First-principles data

1. ordered Hf0.5Zr0.5O2 [Pc, monoclinic], H interstitial adjacent to an O monovacancy (H(i)–V(O)), polar orthorhombic phase, Hf and Zr in alternate (001) planes, charge -2, spin 1/2, on the O site with 1 Hf and 2 Zr at a mean 2.11 Å, about C1 symmetry, nucleus: O with 2 Hf at 2.02 to 2.08 Å and 1 Zr at 2.15 Å, 3.24 Å from the atom with the most spin: HSE06 net p spin on the atom (in its PAW sphere) 0.019 electrons
2. glassy InGaZnO4, O atom (neighbours Ga at 1.83 Å (which has 3 O), Ga at 1.92 Å (5 O), Zn at 1.92 Å (4 O); 3.72 Å from the defect) at an O vacancy holding one H (charge 0; as H on metal; the missing O was bonded to 1 Ga and 2 Zn; nearest metals Zn at 1.9 Å, Ga at 1.9 Å, Zn at 2.2 Å, Ga at 2.8 Å and Zn at 2.9 Å): LAK on r²SCAN geometries (remark: a learned potential made the glass; the structure isn't a minimum in HSE06; this form is never the stable one in HSE06) net s spin on the atom (in its PAW sphere) 0.004 electrons, net p spin on the atom (in its PAW sphere) 0.076 electrons
3. α-aluminium oxide, P atom occupying an Al lattice site (P(Al)), overall spin moment 0 μB when the defect charge is -2, 1 μB when it is -3: DD-r²SCAN (remark: a lower electronic state was found; one charge is never the lowest (negative U); the carrier changes its orbital on the way; from an extrapolated curve; such barriers missed their lab check, and real ones can be far lower) classical capture barrier from the configuration-coordinate curves (electron capture at charge -2) 0.04 eV
4. ruthenium metal (Ru) [Fm-3m, cubic], Ru vacancy at the coherent (111) twin boundary: RPBE on r²SCAN geometries (remark: not checked against measurements; the reference site may not be converged) segregation energy (on the site nearest the fault plane, negative if bound) -0.063 eV, segregation energy (on the lowest site near the fault, negative if bound) -0.131 eV